First-principles data

- single Ru adatom on 1.5% biaxially tensile-strained Ni(111): RPBE shortest distance to an Ni atom at the most stable adsorption site 2.35 Å, z$_{ad}$ − z$_{top}$(clean) at the lowest-energy site 1.78 Å, atoms-in-molecules (AIM) charge at the lowest-energy site 0.03 e, absolute Hirshfeld spin moment of the adatom at its most stable site 2.42 μB, ΔE$_{hcp}$-fcc -0.041 eV